Simulation summary

According to rev-vdW-DF2, the reaction Mo(N(CH3)2)4(g) + 8/3 SiH4(g) → Mo(s) + 8/3 SiH3N(CH3)2(g) + 2/3 N2(g) + 8/3 CH4(g) (remark: this method missed its lab check, putting depositions too far uphill) has a reaction energy (electronic) of -3.76 eV, a Gibbs free energy change at 200 °C for gaseous reactants and products each at 1 bar of -5.43 eV, a Gibbs free energy change at 300 °C for gaseous reactants and products each at 1 bar of -5.79 eV and a Gibbs free energy change at 400 °C for gaseous reactants and products each at 1 bar of -6.15 eV.
According to rev-vdW-DF2, the reaction Ru(CH3)Cp(CO)2(g) + 1/3 CH3OH(g) + 37/6 O2(g) → Ru(s) + 19/3 CO2(g) + 2 CO(g) + 14/3 H2(g) (remark: this method missed its lab check, putting depositions too far uphill) has a reaction energy (electronic) of -22.78 eV, a Gibbs free energy change at 200 °C for gaseous reactants and products each at 1 bar of -26.58 eV, a Gibbs free energy change at 300 °C for gaseous reactants and products each at 1 bar of -27.22 eV and a Gibbs free energy change at 400 °C for gaseous reactants and products each at 1 bar of -27.87 eV.